With GGA-PBEsol, we obtain for FeRuSr<sub>2</sub>O<sub>6</sub> in P4/mmm (under uniaxial strain of +0.75% in the [110] direction) a calculated band gap of 0.00 eV.